{"compound": "reaction Si2Cl6* → SiCl2SiCl3* + Cl* on Si-terminated tetragonal MoSi2(112) precovered with 2.4 (CH3)3CN per nm²", "system": "surface cell area 1.65 nm²", "method": "harmonic transition-state theory on RPBE//rev-vdW-DF2", "remark": "the barrier may be too low, as DFT didn't follow the whole path; may be too fast, as any rise to the separated fragments isn't counted", "base-10 logarithm of the reaction probability per incident gas molecule at 300 °C, if not blocked by the layer": -14.7}
{"compound": "Mo(110) with one threefold-site O atom per two top-layer Mo atoms (2×1 periodicity)", "system": "surface Mo atom (bonded to O and 10 Mo, and to O of the adsorbate; 1.1 Å below the adsorbate-free surface's top heavy atom; one of 3 alike) beside reacted Ti(OiPr)4 (split into C9H21O3Ti (on Mo and O) and C3H7O (on Mo)), coverage = 0.55/nm2", "method": "RPBE ΔSCF on r²SCAN+rVV10 geometries", "remark": "its lab check passed, but had no case like this; other products may be lower", "EB(Mo 3d5/2) (EF = 0, calibrated to one experimental line) [eV]": 228.16, "Mo 3d5/2 binding energy shift relative to the substrate peak [eV]": 0.26}
{"compound": "the reaction acac* → CH3C(CH)O* + CH3CO* on Al/Cu-terminated η2-CuAl(001) (axes b < c < a)", "system": "acac: acetylacetonate", "method": "RPBE//rev-vdW-DF2", "forward activation barrier from the adsorbed reactant [eV]": 0.72}
{"compound": "a-In–Ga–Zn–O with cation ratio In:Ga:Zn = 2:3:1", "system": "H atom (neighbours Ga at 1.54 Å (which has 3 O); nearest O at 2.24 and 2.62 Å) at an O vacancy with one H 3.0 Å away (charge 0; as H on metal; the missing O was bonded to 2 Ga and 1 Zn; the metals nearest to the vacant site are Zn at 2.1 Å, In at 2.1 Å, In at 2.5 Å, Ga at 3.2 Å and Ga at 3.6 Å)", "method": "DFT (r2SCAN)", "remark": "a learned potential made the glass; this form is never the stable one in HSE06", "s-orbital spin population in the atom's PAW sphere [electrons]": 0.002}
{"compound": "bare (110)-oriented copper surface", "system": "surface Cu atom (bonded to 7 Cu, and to C of the adsorbate; 0.1 Å above the adsorbate-free surface's top heavy atom; Cu-Cu 2.48 to 2.53 Å, Cu-adsorbate C 1.82 Å) beside the adsorbed product of the step CoCp(CO)2 → Co(C5H5)(CO)* + CO*, coverage = 0.93/nm2", "method": "PBEsol ΔSCF on r²SCAN+rVV10 geometries", "remark": "its lab check passed, but had no case like this; the product may have lower forms", "EB(Cu 2p3/2) (EF = 0, calibrated to one experimental line) [eV]": 933.34, "Cu 2p3/2 binding energy shift relative to the substrate peak [eV]": 0.53}
{"compound": "fluorinated (111) surface of cubic bixbyite In2O3, 3.4 F atoms/nm²", "system": "ligand transfer F* + AlCl(CH3)2 → CH3* + AlFCl(CH3), which hands CH3 to a top In atom (originally bonded to 3 O and 3 F), 1.78 nm² surface cell", "method": "rev-vdW-DF2//r²SCAN+rVV10", "remark": "not checked against measurements; the reagent may bind far more strongly at the surface's O", "adsorption energy before reaction (negative if bound) [eV]": -1.96}
{"compound": "gas-phase protonolysis Rh(hfac)(CO)2 + HCl → RhCl(CO)2 + Hhfac", "system": "Hhfac: hexafluoroacetylacetone (enol), hfac: hexafluoroacetylacetonate", "method": "r²SCAN-D4//ωB97X-D3(BJ)", "remark": "the same calculation in ωB97M-V missed its lab check on transition metals' reaction enthalpies", "enthalpy change from reactants to products at 298 K [kJ mol⁻¹]": 86.4}
{"compound": "cubic AlOs", "space_group": "No. 221", "system": "vacancy-mediated migration of antimony, substitutional on the Os site, paired with V_Os", "method": "RPBE on r²SCAN geometries", "remark": "not checked against measurements", "solute–vacancy binding enthalpy at 0 K (positive when the pair is bound) [eV]": 0.30}
{"compound": "GaAlAs2:Be (P-4m2, [Be] = 6.8×10²⁰ cm⁻³, 6.25% of Al sites)", "system": "ordered alloy phase, periodic dopants in the neutral charge state, undoped r2SCAN lattice vectors, spin-orbit effects omitted", "method": "LAK on r²SCAN geometries", "remark": "not checked against measurements", "valence-band shift ΔEv relative to the undoped crystal, aligned at the host cores [eV]": 0.082, "unfolded weight at the valence band edge Ev [%]": 99, "projection of the VBM state onto Be [%]": 0.8, "doping-induced conduction band edge shift (aligned at the host cores) [eV]": 0.041, "spectral weight PKm(k) of the conduction band edge state [%]": 100, "CBM weight on Be [%]": 0.3}
{"compound": "a C dangling bond (backed by three Si) near the interface of SiO2 on the polar faces of 4H-SiC", "system": "0.8 Å into the 4H-SiC from interface 2, the C face, (000-1), of 4H-SiC against SiO2, total charge 0, reaction: C-F → bare C + F in a nearby bond", "method": "hybrid DFT (HSE06)", "remark": "one path at one site in one model; the products have a lower arrangement; not checked against measurements", "reaction energy ΔEr (EFS − EIS) [eV]": 4.49}
{"compound": "4H-carborundum", "system": "Si_C-Sc_Si pair, 4H polytype, charge +3, Cs symmetry, atom: the defect's Si, with 4 C, 1 Sc and 3 Si as neighbours", "method": "DFT (r2SCAN)", "largest principal self-force constant with all other atoms frozen [eV/Å²]": 33.3, "middle eigenvalue of the on-site force-constant matrix with all other atoms held fixed [eV/Å²]": 29.2, "minimum principal value of the onsite force-constant tensor Φii (all other atoms clamped) [eV/Å²]": 23.6}
{"compound": "a-GaZnO (Ga:Zn = 2:1)", "system": "O atom (bonded to 2 Ga and 1 Zn; 3.08 Å from the defect) at interstitial H (charge -1; as a hydroxyl; nearest metals Ga at 2.4 Å, Zn at 2.7 Å, Ga at 2.7 Å, Ga at 3.0 Å and Zn at 3.1 Å)", "method": "DFT (r2SCAN)", "remark": "such values missed their lab check; a learned potential made the glass; metals trap two of the electrons", "nuclear quadrupole coupling constant C_Q of ¹⁷O [MHz]": 4.96, "η (EFG)": 0.38}